formula  case  theory  remark  quadrupole coupling C_Q of ⁶⁷Zn [MHz]
amorphous InGaZnO₄ (a-InGaZnO₄)  Zn atom (bonded to 4 O; 2.11 Å from the defect) at an O vacancy (charge +2; the missing O was bonded to 1 In, 1 Ga and 2 Zn; nearest metals Ga at 2.0 Å, Zn at 2.1 Å, Zn at 2.2 Å, In at 2.4 Å and Ga at 3.5 Å)  LAK on r2SCAN geometries  such values missed their lab check; a learned potential made the glass  24.2